r2SCAN gives BeAl2GeN4 (Pmn21) (temperature: 300) a lattice thermal conductivity in its best direction at 300 K by the Boltzmann equation in r2SCAN of 78.70 W/(m K), a mean lattice thermal conductivity with one isotope of each element at 300 K by the Boltzmann equation in r2SCAN of 84.56 W/(m K), a share of the heat-carrying phonons' scattering that is by four-phonon collisions at 300 K by the Boltzmann equation in r2SCAN of 1.4 %, a free path beyond which half of the heat is carried at 300 K by the Boltzmann equation in r2SCAN of 310.0 nm, a lattice thermal conductivity along a at 300 K by the Boltzmann equation in r2SCAN of 78.70 W/(m K) and a lattice thermal conductivity along b at 300 K by the Boltzmann equation in r2SCAN of 74.85 W/(m K).